Calculated properties

adsorbed AlH₃(N(CH₃)₃) on Mo(110) / rev-vdW-DF2 (remark: this method missed its lab check; some starts fell apart, so it may be short-lived) / energy of adsorption (negative = exothermic) -3.54 eV / formation energy ΔEf with respect to solid aluminum and gaseous CH₄, NH₃ and H₂ -0.94 eV
adsorbed CF₂ on a fluorinated α-Al₂O₃ (0001) surface carrying 15.3 bridging F atoms per nm², adsorbed without dissociation, 0.73/nm² / RPA+rSE@PBEsol//r2SCAN+rVV10 (remark: not checked against measurements) / adsorption energy, defined as E(adsorbate/surface) − E(surface) − E(free adsorbate) -0.14 eV
atomic H adsorbed on bare TaC(100), coverage 0.78 per nm² / vdW-DF2 (remark: the same calculation in r2SCAN+rVV10 missed its lab check) / adsorption energy, defined as E(adsorbate/surface) − E(surface) − E(free adsorbate) -2.58 eV / binding energy relative to ½ H₂ (negative = more stable than ½ H₂) -0.14 eV
InMe3 adsorbed on fluorinated monoclinic ZrO2(-111), with 18.0 F per nm², adsorbed without dissociation, 0.75/nm² / RPBE-D3//r2SCAN+rVV10 (remark: not checked against measurements; partly dissociated, with a bond stretched by over 18%; the surface is metastable, as it has a lower form; at best metastable, as a reacted form is lower in r2SCAN+rVV10; a bond of the surface opens) / adsorption energy, defined as E(adsorbate/surface) − E(surface) − E(free adsorbate) -0.50 eV
AlF₂I on Al/Rh-terminated RhAl(110) / r2SCAN+rVV10//rev-vdW-DF2 (remark: the same calculation in rev-vdW-DF2 missed its lab check; a pose with a barely broken bond is lower; some starts fell apart, so it may be short-lived) / energy of adsorption (negative = exothermic) -2.30 eV / formation energy ΔEf with respect to solid aluminum and gaseous HF, HI and H₂ -5.77 eV
SiH2Cl2 adsorbed on Si-terminated C54-TiSi2(111) precovered with 8.8 Br per nm², 1.36 nm² cell / optB88-vdW//rev-vdW-DF2 (remark: the same calculation in rev-vdW-DF2 missed its lab check on clean surfaces; the surface itself rearranges; the layer rearranges into a lower form than its reference; the search may have missed a lower arrangement of the layer; may include a further rebuilding of the surface; the layer is metastable) / energy of adsorption (negative = exothermic) -0.41 eV
Ir(acac)(CO)2 adsorbed on Ir(111) precovered with 1.2 acac per nm², 1.61 nm² cell, acac: acetylacetonate / RPBE//rev-vdW-DF2 (remark: the same calculation in rev-vdW-DF2 missed its lab check on clean surfaces) / energy of adsorption (negative = exothermic) -0.33 eV / change in adsorption energy relative to the clean surface (positive = weaker binding) 0.63 eV
Pt(MeCp)Me3 adsorbed on a free monolayer of MoS2, with one top S in 16 missing, coverage 0.72 per nm², intact / rev-vdW-DF2//r2SCAN+rVV10 (remark: not checked against measurements; a bond of the surface opens) / adsorption energy, defined as E(adsorbate/surface) − E(surface) − E(free adsorbate) -0.62 eV
SiMe2(NMe2)2 adsorbed on a free monolayer of h-BN, adsorbed without dissociation, 0.74/nm² / rev-vdW-DF2//r2SCAN+rVV10 (remark: not checked against measurements) / adsorption energy, defined as E(adsorbate/surface) − E(surface) − E(free adsorbate) -0.46 eV
SiHCl₃ adsorption complex on Si₀.₅Ge₀.₅(100)-(2x1) at an hydrogen coverage of one atom per dimer atom, adsorbed without dissociation, 0.82/nm² / rev-vdW-DF2//r2SCAN+rVV10 (remark: not checked against measurements; one random arrangement of the alloy) / adsorption energy, defined as E(adsorbate/surface) − E(surface) − E(free adsorbate) -0.31 eV
Co(0001)-adsorbed BH₂N(C(CH₃)(NCH₃))(CH₃) / optB88-vdW//rev-vdW-DF2 (remark: the same calculation in rev-vdW-DF2 missed its lab check) / energy of adsorption (negative = exothermic) -2.33 eV / formation energy w.r.t. BH₃(g) + NH₃(g) + CH₄(g) + H₂(g) 0.75 eV
NH₃ adsorbed on a bare GaSb(110) slab, adsorbed without dissociation, 0.63/nm² / ωB97M-V//r2SCAN+rVV10 (remark: the same calculation in r2SCAN+rVV10 missed its lab check) / adsorption energy, defined as E(adsorbate/surface) − E(surface) − E(free adsorbate) -1.24 eV
GeH₄* on hexagonal La₂O₃(0001) hydroxylated to 10.0 OH per nm², adsorbed without dissociation, 0.83/nm² / rev-vdW-DF2//r2SCAN+rVV10 (remark: not checked against measurements; one of several forms of this termination; the surface is metastable, as it has a lower form) / adsorption energy, defined as E(adsorbate/surface) − E(surface) − E(free adsorbate) -0.26 eV
CH₃ on Hf/N-terminated HfN(100) / r2SCAN+rVV10//rev-vdW-DF2 (remark: the same calculation in rev-vdW-DF2 missed its lab check; the program warned about an electronic state) / energy of adsorption (negative = exothermic) -2.57 eV / E_form using CH₄ gas and H₂ gas as references -0.22 eV
AlMe2Cl adsorbed on hydroxylated monoclinic HfO2(-111), with 2.3 terminal OH, 2.3 bridging OH and 2.3 H2O per nm², adsorbed without dissociation, 0.76/nm² / rev-vdW-DF2//r2SCAN+rVV10 (remark: not checked against measurements; counts from the monomer, though the vapour can be largely dimers; a bond of the surface opens) / adsorption energy, defined as E(adsorbate/surface) − E(surface) − E(free adsorbate) -1.91 eV
CH₃CHO on Al/Co-terminated CoAl(110) / RPBE//rev-vdW-DF2 (remark: the same calculation in rev-vdW-DF2 missed its lab check) / energy of adsorption (negative = exothermic) -0.50 eV / ΔEf (vs. CH₄(g), H₂O(g), H₂(g)) 2.21 eV
O3 adsorbed on bare GaN(10-10), coverage 1.01 per nm², intact / HSE06-D3//r2SCAN+rVV10 (remark: not checked against measurements; at best metastable, as a reacted form is lower in r2SCAN+rVV10) / adsorption energy, defined as E(adsorbate/surface) − E(surface) − E(free adsorbate) -2.70 eV
octafluorocyclobutane adsorbed on bare NiSi(010), in the setting Pnma, whose b is the shortest axis, coverage 0.89 per nm², intact / vdW-DF2 (remark: not checked against measurements; the thin slab distorts; the surface is metastable, as it has a lower form; at best metastable, as a reacted form is lower in r2SCAN+rVV10) / adsorption energy, defined as E(adsorbate/surface) − E(surface) − E(free adsorbate) -0.31 eV
atomic Cl adsorbed on bare InAs(110), coverage 0.64 per nm² / RPBE-D3//r2SCAN+rVV10 (remark: the same calculation in r2SCAN+rVV10 missed its lab check; a self-trapped state could be lower; the gap nearly closes, so it's sensitive to the cell and method) / adsorption energy, defined as E(adsorbate/surface) − E(surface) − E(free adsorbate) -2.42 eV / binding energy relative to ½ Cl₂ (negative = more stable than ½ Cl₂) -1.12 eV
SiHCl₃ on Co/Si-terminated CoSi(100) / RPBE//rev-vdW-DF2 (remark: the same calculation in rev-vdW-DF2 missed its lab check; a pose with a barely broken bond is lower; some starts fell apart, so it may be short-lived) / energy of adsorption (negative = exothermic) 0.01 eV / ΔEf (vs. HCl(g), SiH₄(g), H₂(g)) -2.13 eV
Rh(acac)(cod) adsorbed on Rh(211), acac: acetylacetonate, cod: 1,5-cyclooctadiene / RPBE//rev-vdW-DF2 (remark: the same calculation in rev-vdW-DF2 missed its lab check) / energy of adsorption (negative = exothermic) 0.10 eV / formation energy ΔEf with respect to solid rhodium and gaseous CH₄, H₂O and H₂ 15.76 eV
dicobalt hexacarbonyl tert-butylacetylene adsorbed on hydroxylated anatase TiO2(001), with 4.7 terminal OH per nm², coverage 0.78 per nm², intact / r2SCAN+rVV10 (remark: not checked against measurements; the real surface's reconstruction is left out) / adsorption energy, defined as E(adsorbate/surface) − E(surface) − E(free adsorbate) -1.09 eV
AlH3(NMe3) adsorbed on α-cristobalite SiO2(101) with 4.9 single silanols per nm², coverage 0.61 per nm², intact / RPBE-D3//r2SCAN+rVV10 (remark: the same calculation in r2SCAN+rVV10 missed its lab check) / adsorption energy, defined as E(adsorbate/surface) − E(surface) − E(free adsorbate) -0.79 eV
MeCHO adsorbed on amorphous Si3N4 with 4.3 NH2 and 4.3 NH per nm², adsorbed without dissociation, 0.86/nm² / HSE06-D3//r2SCAN+rVV10 (remark: not checked against measurements; one small patch, and a learned potential made the glass; the surface is metastable, as it has a lower form; at best metastable, as a reacted form is lower in r2SCAN+rVV10) / adsorption energy, defined as E(adsorbate/surface) − E(surface) − E(free adsorbate) -0.79 eV
BCl₃ on a Ge(100)-(2×1) slab whose dimer atoms each carry one H, adsorbed without dissociation, 0.78/nm² / RPBE-D3//r2SCAN+rVV10 (remark: not checked against measurements) / adsorption energy, defined as E(adsorbate/surface) − E(surface) − E(free adsorbate) -0.32 eV
adsorbed HfCl₄ on Si(111):OH with every surface Si site bearing one OH, adsorbed without dissociation, 0.87/nm² / r2SCAN+rVV10 (remark: not checked against measurements; an idealized termination) / adsorption energy, defined as E(adsorbate/surface) − E(surface) − E(free adsorbate) -1.14 eV
adsorbed CH₄ on Ru(101̄5) / RPBE//rev-vdW-DF2 (remark: the same calculation in rev-vdW-DF2 missed its lab check) / energy of adsorption (negative = exothermic) 0.09 eV
Hf(OtBu)4 adsorbed on bare TiN(100), coverage 0.56 per nm², intact / vdW-DF2 (remark: the same calculation in r2SCAN+rVV10 missed its lab check) / adsorption energy, defined as E(adsorbate/surface) − E(surface) − E(free adsorbate) -2.29 eV
O2 adsorbed on hydroxylated bixbyite In2O3(111), with 3.4 bridging OH per nm², coverage 0.56 per nm², intact / r2SCAN+rVV10 (remark: not checked against measurements) / adsorption energy, defined as E(adsorbate/surface) − E(surface) − E(free adsorbate) -0.24 eV
MeCHO adsorbed on bare monoclinic WO3(001), adsorbed without dissociation, 0.92/nm² / ωB97M-V//r2SCAN+rVV10 / adsorption energy, defined as E(adsorbate/surface) − E(surface) − E(free adsorbate) -1.27 eV
acetone adsorbed on bare β-Mo2N(001), adsorbed without dissociation, 0.69/nm² / r2SCAN+rVV10 (remark: this method missed its lab check; the surface is metastable, as it has a lower form) / adsorption energy, defined as E(adsorbate/surface) − E(surface) − E(free adsorbate) -1.86 eV
H₂ adsorption on AlN(0001) covered by NH₂ on 0.75 and NH₃ on 0.25 of the top Al atoms, adsorbed without dissociation, 1.00/nm² / r2SCAN+rVV10 (remark: not checked against measurements; the slab has an unscreened polarization field) / adsorption energy, defined as E(adsorbate/surface) − E(surface) − E(free adsorbate) -0.06 eV